cubic HfZrIr₆B [F4̄3m] ((001) biaxial strain, ε = +1.5%) was studied in GGA-PBEsol, where its volume equals 15 Å³/atom. Within r2SCAN+D3(BJ), tetragonal CsRbCa₂Sb₂ [P4mm] (at the lattice parameters of CsRbCa₂Bi₂) is found to have a hole mass (harmonic mean over directions) of 2.558 m_e. Within r2SCAN+rVV10+SOC, trigonal Au₇Ni₂ [P3̄1m] (-1% [11̄00] uniaxial strain) is found to have a density of states within about 0.2 eV of the Fermi level of 0.601 states/eV per atom. Mg2HgZnSe3S [Cm] (at 4.5 GPa) was studied in PBEsol+D3, where its computed band gap equals 1.4 eV. Within r2SCANh, tetragonal AgAuGa₂Se₄ [I4̄] (+2.25% strain along [100], no Poisson relaxation) is found to have a computed smallest direct gap of 0.701 eV. Within PBE0, monoclinic MgGaSiN₃ [Cc] ((001) biaxial strain, ε = +1%) is found to have a computed smallest direct gap of 5.649 eV. Within M06, hexagonal CO₂ [P6₂22] is found to have a computed smallest direct gap of 9.726 eV. cubic ordered Nb₃As₀.₇₅P₀.₂₅ [Fm3̄] was studied in r²SCAN (remark: doubtful: the average over energy may be far from the value at the Fermi level itself, and can even change the other way), where its density of states within about 0.4 eV of the Fermi level equals 0.611 states/eV per atom. tetragonal Hg₂SiSe₄ [I4̄2m] was studied in GGA-PBEsol, where its volume equals 27 Å³/atom. monoclinic Cs₄RhO₄ [C2/m] was studied in DFT-LDA (remark: doubtful: the gap is so narrow that the bands may be inverted), where its hole mass (harmonic mean over directions) equals 2.529 m_e. hexagonal HfTiP [P6̄2m] (+1% strain along [112̄0], no Poisson relaxation) was studied in rMS-RPBEl, where its density of states within about 0.2 eV of the Fermi level equals 0.888 states/eV per atom, its energy relative to the unstrained cell equals 1.425 meV/atom and its uniaxial stress, positive in tension equals 2.836 GPa. Within HSE06+D3(BJ), monoclinic AuBiO₂ [P2₁/m] is found to have a computed band gap of 1.8 eV. Within LDA+SOC, trigonal Li₂ThBi₂ [P3̄m1] (under an applied pressure of 3 GPa) is found to have a volume of 25 Å³/atom. Within MACE-MPA-0 (machine-learned potential), rhombohedral Ga₄Al₃NP₆ [R3m] is found to have a lowest optical phonon at the zone centre (negative if imaginary) of 43.80 cm⁻¹. rhombohedral MgBe₄SSe₄ [R3m] ((101̄0) biaxial strain, ε = +3%) was studied in PBE0, where its computed band gap equals 3.5 eV. Within GGA-PBEsol, tetragonal MnNiGe₄ [P4/mmm] is found to have a formation energy of -0.1 eV/atom.